First-principles data

Q: What does DFT-r2SCAN give for substitutional S on Ti sites at the (131) twin boundary of C54-TiSi2 (substituting on the most compressed Ti site, one solute atom per 0.73 nm², with a the shortest axis and c the longest) (remark: not checked against measurements; the solute relaxes over 1 Å off that site)?
A: The bulk-to-segregation-site energy difference for the solute, substitutional in bulk TiSi2 as reference (negative = exothermic segregation) is 0.01 eV.

Q: What does DFT-r2SCAN give for B substituting for Si at the metastable form of the coincidence interface of C54 TiSi2(001) with N-terminated wurtzite AlN(000-1) (one solute atom per 0.79 nm², matched at 4:9 surface cells, rotated by 0.1°, AlN strained by 2.5% and 1.9%, with a the shortest axis and c the longest) (remark: not checked against measurements; an idealized interface, with no sites tried inside the AlN; the clean interface may be only metastable)?
A: The min E_seg vs. substitutional solute in bulk TiSi2 (E_seg < 0: segregation favored) is -1.24 eV.

Task: estimate the DFT-r2SCAN result for As substituting for Si at the coherent interface of C54 TiSi2(001) with O-terminated α-quartz SiO2(0001) (substituting for Si 3.4 Å from the interface plane, one solute atom per 0.59 nm², matched at 1:1 surface cells, rotated by 0.1°, SiO2 strained by -2.9% and -3.4%, with a the shortest axis and c the longest) (remark: not checked against measurements; an idealized interface, with no sites tried inside the SiO2).
Answer: bulk-to-segregation-site energy difference for the solute, substitutional in bulk TiSi2 as reference (negative = exothermic segregation) 0.07 eV

Task: estimate the DFT-PBEsol result for As substituting for Si at the coincidence interface of C54 TiSi2(001) with Ru(0001) (one solute atom per 0.79 nm², matched at 1:3 surface cells, rotated by 29.9°, Ru strained by 2% and 1.4%, with a the shortest axis and c the longest) (remark: not checked against measurements; an idealized interface, with no sites tried inside the Ru).
Answer: min E_seg vs. substitutional solute in bulk TiSi2 (E_seg < 0: segregation favored) -0.05 eV